KSnSb in P63mc | r2SCAN+rVV10 | density 4.31 g/cc | formation energy ΔE_cp relative to the most competing phases -38 meV/atom | E_coh 2.82 eV/atom
Al3 Mg1 Ni1 Y1 in Cmcm, No. 63 | r²SCAN | density 3.89 g/cc | formation energy ΔE_cp relative to the most competing phases -1 meV/atom | E_coh 4.07 eV/atom | N(E_F) 0.32 per eV per atom
AlB2-type scandium diboride | r²SCAN | density 3.67 g/cc | formation energy ΔE_cp relative to the most competing phases -465 meV/atom | E_coh 6.36 eV/atom | N(E_F) 0.28 per eV per atom [expt.: density = 3.665 g/cm³ (AlB2 type, calculated from lattice constants, X-ray)]
MgPtBi in F-43m | r2SCAN+rVV10 | density 10.66 g/cc | formation energy ΔE_cp relative to the most competing phases 12 meV/atom | E_coh 4.07 eV/atom | N(E_F) 0.37 per eV per atom
Ba1 Co1 P1 in P213, No. 198 | r²SCAN | density 6.09 g/cc | E_coh 4.07 eV/atom | N(E_F) 0.42 per eV per atom
Au2 Bi1 In1 Pb2 in P-4m2, No. 115 | r²SCAN | density 11.41 g/cc | formation energy ΔE_cp relative to the most competing phases 54 meV/atom | E_coh 2.94 eV/atom | N(E_F) 0.41 per eV per atom
Bi1 Hf2 P1 in P63/mmc, No. 194 | r²SCAN | density 11.66 g/cc | formation energy ΔE_cp relative to the most competing phases -62 meV/atom | E_coh 5.51 eV/atom | N(E_F) 0.23 per eV per atom
Ga1 O1 Sb1 Sr1 in R3m, No. 160 | r²SCAN | density 5.16 g/cc | formation energy ΔE_cp relative to the most competing phases -52 meV/atom | E_coh 4.16 eV/atom